Simulation summary

Crystal, Space group, System, Method, Remark, Result
α-cristobalite SiO2(101) surface with 4.9 single silanols/nm², -, "etch step (*CH2)SiF2(CH3) + HF(g) + NH3(g) → *CH3 + NH3(g) + SiF3(CH3)(g) (HF breaking the last Si-C back bond, with NH3 as the proton's relay), periodic slab with a lateral area of 1.63 nm²", rev-vdW-DF2//r2SCAN+rVV10, r2SCAN+rVV10 missed its lab check on barriers; a higher saddle may lie on the way; the saddle covers only a later part of the step; the saddle covers only part of the step, reverse barrier height measured from the adsorbed product state 2.09 eV
"Ru(0001), with a quarter layer of O in hcp hollows (2×2)", -, "Si atom (bonded to N and 3 C) of intact adsorbed SiMe3(NMe2), coverage 0.99 per nm²", r2SCAN ΔSCF on r2SCAN+rVV10 geometries, "its lab check passed, but had no case like this; the hole is probably overscreened in this small cell", Fermi-referenced Si 2p3/2 XPS binding energy calibrated to a single measured peak 100.66 eV
ZnInGaO4, R3m, "Sn_In, ordered approximant, net defect charge +1 e", r2SCAN, -, on-site spring constant k_min of tin in the most compliant direction 17.0 eV/Å²; intermediate principal value of the onsite force-constant tensor Φii of the tin atom 27.4 eV/Å²; Sn self-force constant along the stiffest principal axis 27.4 eV/Å²
Si(100)-(2×1) with the dangling bond of every dimer atom saturated by one F, -, "reacted XeF2 (split into Xe (with no bond to the surface) and 2 × F (on Si)), adsorbate coverage of 0.85 per nm²", r2SCAN on r2SCAN+rVV10 geometries, other products may be lower, adsorbate-induced vacuum level shift relative to the adsorbate-free surface -0.03 eV
unsupported (-101) nanosheet comprising 8 cationic layers of m-HfO2 (P21/c), -, bare slab subjected to a biaxial strain of -3%, r2SCAN+rVV10, not checked against measurements, ECoN in cation layer 1 from the surface (mean of both sides) 5.3; ECoN in cation layer 2 from the surface (mean of both sides) 6.9; ECoN in cation layer 3 from the surface (mean of both sides) 6.7; ECoN in cation layer 4 from the surface (mean of both sides) 6.8